First-principles data

| compound | case | functional | remark | film energy relative to the polar orthorhombic phase (Pca2_1) film [meV per formula unit] |
|---|---|---|---|---|
| orthorhombic antipolar Hf0.5Zr0.5O2 (space group No. 61, Pbca) containing barium on 3.12% of its cation sites and charge-balancing oxygen vacancies on 1.56% of its O sites | in-plane cell vectors of the polar phase's (001) plane scaled by +2% biaxial strain, own orientation of lowest energy, one special quasi-random Zr16Hf15BaO63 cell | DFT-LDA | not checked against measurements | -30.7 |
| P42/nmc-phase HfO2 whose cation sites are 6.25% Sr and whose O sites are 3.12% vacant, the vacancies compensating the dopant | in-plane cell vectors of the polar phase's (111) plane scaled by +2% biaxial strain, own orientation of lowest energy, one special quasi-random Hf30Sr2O62 cell | r2SCAN meta-GGA | the same calculation in r2SCAN+rVV10 missed its lab check; the polar phase is strongly distorted; the tetragonal cell is distorted, and is tetragonal only on average | -13.0 |
| polar orthorhombic (Pca21) Hf0.5Zr0.5O2 with N on 3.12% of the anion sites and compensating vacancies on 1.56% of the O sites | clamped to the polar phase's (111) plane at 0% biaxial strain, in its own lowest orientation, one quasi-random Hf16Zr16O61N2 cell | DFT-LDA | not checked against measurements | 0.0 |
| ZrO2 in the polar orthorhombic Pca2_1 phase | on a (101) polar-phase template at -3% epitaxial strain, each phase in its own minimum-energy orientation | r2SCAN meta-GGA | not checked against measurements | 0.0 |